Simulation summary

- tetragonal ordered Ga0.5Al0.5P in P-4m2, tetragonal, (100) facet, 13.6 Å thick film: PBEsol (remark: doubtful: it includes the strain energy of another functional's geometry) surface energy per unit area 0.94 J/m2
- fcc Ni, (001) facet, 5.3 Å thick film: ADP (force field) surface energy per unit area 2.14 J/m2 [measured: Ni (Fm-3m): mean surface energy 2.385 J/m² (high temperature, printed temperature unit doubtful)]
- HfNb5N6 in P-6m2: PBEsol B0 331 GPa
- tetragonal MoSiC2 in P-4m2, tetragonal, neutral C_Si defect, 32-atom supercell, +1% in-plane biaxial strain, (001)-oriented in the ordered crystal's frame, pure-element reservoirs: PBE defect formation enthalpy ΔHf 2.42 eV
- Ru, (111) surface slab, ≈11 Å thick, Ru → Ir substitution at the outermost Ru sites: PBEsol calculated bandgap 0.00 eV
- rhombohedral lead mercury sulfide PbHgS2 in R3m, rhombohedral, (11-20) facet, 8.2 Å thick film: PBEsol electron affinity χ 3.89 eV
- rhombohedral ordered GaAs0.8Sb0.2 in R3m, rhombohedral, (11-20) facet, 8.1 Å thick film: r2SCAN electron affinity χ 3.96 eV
- rhombohedral aluminum oxide Al2O3 in R-3, rhombohedral, Ge_Al defect (site 1 of 3), 25% Ge substitution: PBEsol (remark: doubtful: the moment doesn't fit the electron count, so bands are partly filled on this k-mesh) total spin moment per cell 0.861 μB, maximum site-projected spin moment 0.301 μB
- Co2Si-type Ni2Ge, (010) facet, 5.7 Å thick film: PBEsol density of states within about 0.2 eV of the Fermi energy 0.657 states/eV per atom
- rock-salt AlAs in Fm-3m, neutral As-on-Al antisite, 54-atom cell: r2SCAN average outward relaxation of the first-neighbor shell around the defect 0.028 angstrom, maximum host-atom displacement Δr_max 0.031 angstrom
- hexagonal Ga3PAs2 in P63mc, hexagonal: HSE06@PBE calculated minimum direct band gap 1.524 eV
- tetragonal ordered Zn0.5Cd0.5S in P-4m2, tetragonal: PBEsol+D3(BJ) mean atomic volume 21.2 A^3/atom